Simulation summary

crystal  system  functional  normal kinetic energy of the N atom at 67.49 fs [eV]
rearranged form of bare β-Si3N4(0001)  recoil ejection of N from the surface, kick along the outward normal to the N atom, which has 3 N-Si bonds to the surface and lies 0.46 Å below the highest atom, 1.50 nm² cell at 0 K, one trajectory after a recoil of 11.79 eV  r²SCAN molecular dynamics  0.39